Simulation summary

rev-vdW-DF2 predicts that the conversion of AlH(N(CH3)3) adsorbed on Co(0001) into surface-bound Al(N(CH3)3) and one hydrogen adatom has a transition-state Al–H bond length for the bond being broken of 2.12 Å, an imaginary frequency of the transition state (magnitude, rigid slab) of 361 cm^-1 and a transition-state net Bader charge of the adsorbate of 1.25 e.
rev-vdW-DF2 gives the surface dissociation step AlH2* + * → AlH* + H* on Al/Co-terminated CoAl(110) a transition-state Al–H bond length for the bond being broken of 2.32 Å, an imaginary frequency of the transition state (magnitude, rigid slab) of 402 cm^-1 and a transition-state net Bader charge of the adsorbate of 0.64 e.